Computed values

PBEsol on r2SCAN geometries predicts that one impact of a neutral 35 eV Ar atom on HfO$_{2}$(-111) (monoclinic, clean surface) (incident along the normal, aimed at a point 0.1 Å from the middle of the widest gap between the top atoms, on a line that passes 0.30 Å from O 2.0 Å below the top and 1.78 Å from Hf 1.5 Å below the top, slab at 0 K) (remark: not checked against measurements; one trajectory, not a mean) has a ΔE from the pre-impact slab and free projectile to the relaxed slab and everything that left it, at rest of 2.49 eV. RPBE on r2SCAN geometries predicts that one impact of a neutral 35 eV Ar atom on (100)-oriented Si slab with a 2×1 reconstruction and every dimer atom singly terminated by Cl (incident along the normal, aimed at a point 0.1 Å from the highest atom, which is Cl, on a line that passes 0.10 Å from Cl 1.9 Å above the top and 0.67 Å from Si at the top, slab at 0 K) (remark: not checked against measurements; one trajectory, not a mean) has a ΔE from the pre-impact slab and free projectile to the relaxed slab and everything that left it, at rest of 8.51 eV. RPBE on r2SCAN geometries predicts that one impact of a neutral 25 eV Ar atom on Si$_{0.5}$Ge$_{0.5}$(100)-p(2×2) (clean, buckled dimers) (incident along the normal, aimed at a point 0.1 Å from the highest Si atom, on a line that passes 0.10 Å from Si 0.9 Å below the top and 1.97 Å from Ge 3.1 Å below the top, slab at 0 K) (remark: not checked against measurements; one trajectory, not a mean) has a ΔE from the pre-impact slab and free projectile to the relaxed slab and everything that left it, at rest of 4.21 eV.